Relaxed structures from a DFT study of these cases:
- bulk wurtzite Ga0.67Sc0.33N; ordered alloy with zigzag chains of the rarer cation, stress-free
- bulk CsCl-type RhAl; stress-free
- a shorted capacitor of wurtzite Ga0.67Sc0.33N (0001) between Rh-ended RhAl(001) electrodes; 8 cation planes thick, ordered alloy with zigzag chains of the rarer cation, CsCl-type RhAl strained to fit the film, abrupt single-domain model

They can include metastable forms, forms that only their symmetry keeps from distorting, and reference structures, such as a clean host or a free molecule. Many lattices were held, and may come from another functional. Learned potentials proposed many of the starting structures, and made any amorphous part.

A periodic stack of film and electrode (30 Al, 48 Ga, 72 N, 40 Rh and 24 Sc atoms), relaxed in r2SCAN+rVV10 with its third lattice vector free:
214
Lattice="5.7246 0 0 -2.8623 14.8743 0 -1.424 2.667 31.6662" pbc="T T T"
Ga 2.8 1.531 0.049
Ga -0.07 3.201 0.047
Sc 2.784 4.763 0.003
Ga 2.854 8.043 0.041
Ga -0.047 13.098 0.013
Ga -0.01 6.55 0.052
N 2.855 11.565 1.942
N 2.861 1.615 2.014
N -0.007 3.101 2.012
N 0.034 6.61 2.013
N 2.893 8.019 1.999
N 0.018 13.011 1.974
N -0.133 9.812 2.122
N 2.716 14.764 2.129
N 2.731 4.818 2.161
Sc 1.914 9.786 2.539
Ga 4.698 1.573 2.633
Ga 1.836 3.144 2.634
Sc -0.952 4.864 2.594
Ga 1.863 6.511 2.637
Ga -0.998 8.125 2.624
Ga -1.024 11.49 2.589
Ga 1.842 13.075 2.621
Sc -0.966 14.745 2.593
N -1.096 11.56 4.545
N 4.637 1.635 4.584
N 1.771 3.076 4.584
N 1.786 6.595 4.591
N -1.077 8.051 4.579
N 1.775 12.997 4.572
N -0.925 4.845 4.731
N 1.943 9.797 4.677
N -0.935 14.752 4.726
Sc 2.747 4.834 5.146
Sc -0.105 9.809 5.122
Ga 2.806 1.568 5.214
Ga -0.057 3.15 5.213
Ga -0.048 6.537 5.215
Ga 2.813 8.119 5.208
Ga 2.808 11.478 5.201
Ga -0.06 13.06 5.202
Sc -2.984 14.753 5.156
N 2.878 1.635 7.162
N 0.016 3.077 7.162
N 0.014 6.603 7.164
N 2.877 8.051 7.164
N 2.876 11.54 7.154
N 0.012 12.985 7.151
N 2.716 4.836 7.288
N -0.14 9.797 7.262
N -3.008 14.749 7.295
Sc -0.955 4.839 7.71
Sc 1.894 9.794 7.743
Sc -0.952 14.748 7.711
Ga 4.709 1.567 7.793
Ga 1.846 3.148 7.792
Ga 1.848 6.527 7.783
Ga -1.011 8.123 7.791
Ga -1.013 11.469 7.788
Ga 1.844 13.058 7.78
N 4.64 1.636 9.745
N 1.779 3.071 9.746
N 1.777 6.587 9.735
N -1.082 11.533 9.747
N 1.773 12.984 9.728
N -0.918 4.831 9.843
N -1.078 8.043 9.752
N -0.917 14.744 9.845
N 1.918 9.786 9.887
Sc 2.76 4.831 10.286
Sc -2.97 14.745 10.27
Ga 2.807 1.552 10.375
Ga -0.054 3.152 10.377
Ga -0.053 6.505 10.371
Ga 2.804 8.096 10.365
Sc -0.119 9.788 10.36
Ga 2.801 11.477 10.363
Ga -0.055 13.065 10.369
N 2.874 1.622 12.335
N 0.011 3.076 12.338
N 0.012 6.551 12.333
N 2.868 8.016 12.314
N 2.868 11.549 12.308
N 0.013 13.007 12.327
N 2.725 4.833 12.412
N -3.006 14.735 12.389
N -0.141 9.779 12.525
Ga 4.723 1.525 12.941
Ga 1.859 3.165 12.946
Sc -0.982 4.808 12.936
Ga -1.034 8.057 12.95
Sc 1.936 9.784 12.882
Ga -1.035 11.503 12.945
Sc -0.986 14.756 12.907
Ga 1.852 6.495 12.964
Ga 1.855 13.073 12.952
N 4.681 1.559 14.896
N 1.815 3.12 14.903
N 1.787 6.566 14.927
N -1.119 7.966 14.895
N -1.12 11.586 14.886
N 1.792 12.997 14.911
N 1.979 9.781 15.021
N -0.96 4.771 15.094
N -0.965 14.781 15.052
Sc -0.131 9.779 15.28
Ga 2.835 1.58 15.497
Ga -0.026 3.085 15.516
Ga -0.059 6.484 15.526
Ga -0.059 13.076 15.495
Sc 2.737 4.848 15.622
Ga 2.8 8.099 15.586
Ga 2.799 11.465 15.58
Sc -2.98 14.706 15.617
N -0.239 9.78 17.31
N 2.961 1.675 17.436
N -0.018 13.001 17.411
N 0.1 2.987 17.464
N -0.017 6.556 17.451
N 2.831 8.071 17.607
N 2.827 11.504 17.6
N 2.735 4.902 17.8
N -2.985 14.657 17.797
Sc -0.875 4.741 18.039
Sc -0.866 14.797 18.042
Ga -0.972 8.146 18.091
Sc 1.678 9.792 18.094
Ga -0.974 11.423 18.073
Ga 1.894 3.145 18.226
Ga 1.872 16.389 18.238
Ga 1.739 6.597 18.309
Ga 1.718 12.974 18.315
Rh 3.1 5.278 20.145
Rh -2.579 11.332 20.144
Rh -2.62 14.326 20.147
Rh 0.317 2.4 20.241
Rh 3.143 8.271 20.152
Rh 0.338 11.349 20.242
Rh 3.181 2.35 20.259
Rh 0.322 5.38 20.297
Rh 0.339 8.263 20.256
Rh 0.327 14.244 20.308
Al -1.123 9.805 21.534
Al -1.134 3.86 21.619
Al -1.157 6.825 21.602
Al 1.735 9.81 21.582
Al -1.155 12.788 21.595
Al -1.138 15.76 21.615
Al 1.735 3.854 21.667
Al 1.755 6.843 21.677
Al 1.756 12.768 21.67
Al 1.743 15.764 21.666
Rh 0.303 2.378 23.217
Rh 3.166 2.371 23.222
Rh 0.297 5.355 23.221
Rh 3.167 5.351 23.157
Rh 0.3 8.329 23.221
Rh 3.174 8.336 23.161
Rh -2.548 11.275 23.151
Rh 0.3 11.279 23.214
Rh -2.556 14.267 23.151
Rh 0.296 14.265 23.222
Al -1.13 3.874 24.7
Al 1.735 3.877 24.699
Al -1.127 6.848 24.699
Al 1.735 6.85 24.698
Al -1.121 9.805 24.705
Al 1.731 9.806 24.697
Al -1.126 12.766 24.683
Al 1.731 12.764 24.676
Al 1.726 15.747 24.693
Al -1.125 15.752 24.691
Rh -2.564 14.26 26.145
Rh 0.298 2.371 26.176
Rh 3.161 2.387 26.178
Rh 0.306 5.344 26.195
Rh 3.167 5.372 26.179
Rh 0.305 8.309 26.215
Rh 3.165 8.338 26.197
Rh -2.561 11.306 26.173
Rh 0.305 11.288 26.216
Rh 0.301 14.249 26.19
Al -1.123 3.839 27.745
Al 1.73 3.85 27.727
Al -1.122 9.827 27.748
Al -1.155 15.75 27.678
Al 1.749 15.764 27.699
Al -1.119 6.832 27.765
Al 1.743 6.841 27.786
Al 1.741 9.817 27.758
Al -1.129 12.783 27.756
Al 1.745 12.791 27.75
Rh 0.314 5.387 29.14
Rh -2.536 11.217 29.141
Rh -2.551 14.28 29.1
Rh 0.298 14.383 29.15
Rh 0.282 17.125 29.129
Rh 3.172 5.19 29.17
Rh 3.2 8.2 29.214
Rh 0.32 8.47 29.164
Rh -2.542 17.264 29.152
Rh 0.337 11.495 29.26
N 0.326 15.713 30.925
N 3.19 4.336 31.082
N 0.325 5.703 31.143
N 0.392 9.169 31.117
N -2.465 10.748 31.129
N -2.505 14.245 31.116
N -2.357 17.415 31.248
N -2.338 7.569 31.269
N 0.536 12.392 31.264
Sc -1.503 12.497 31.627
Ga 1.387 14.134 31.645
Sc 1.338 17.458 31.653
